Computed values

## (0001)-cut slab of B4 (wurtzite, P63mc) ZnO with 6 cationic layers and vacuum on both sides, bare, faces named by its polarization as cut
r2SCAN+rVV10 results
remark: not checked against measurements; the film left that phase as it relaxed, and what it became depends on the search; the k-mesh can miss a band edge
ionization potential (IP) on the positive-polarization side: 5.32 eV
IE of the P⁻ face: 5.32 eV
E_vac − E_CBM at the positive polar face: 3.77 eV
P− surface electron affinity: 3.77 eV
calculated energy gap (counting any surface states): 1.55 eV